Compound  Symmetry  Theory  Result
Ta₃RuPt₂  #51  r2SCAN  average QTAIM atomic volume of Ta 13.6 Å^3; average QTAIM atomic volume of Ru 17.1 Å^3; average QTAIM atomic volume of Pt 19.2 Å^3
Mg3HfPt2  Pmc21  r2SCAN  average QTAIM atomic volume of Mg 6.3 Å^3; average QTAIM atomic volume of Hf 15.2 Å^3; average QTAIM atomic volume of Pt 38.4 Å^3